Simulation summary

GGA-PBEsol run on trigonal magnesium zinc aluminum germanide (MgZn2Al2Ge2) [P-3m1] finished: magnetization M = 0.00 μB per atom
r2SCAN+rVV10 run on monoclinic Cs2GeTe3 [C2/m] finished: magnetization M = 0.00 μB per atom
r2SCAN+rVV10 run on MnAl2Sb2Te [P3m1] finished: magnetization M = 0.00 μB per atom
r2SCAN+rVV10 run on trigonal SrY3Te3I2 [P3m1] finished: magnetization M = 0.00 μB per atom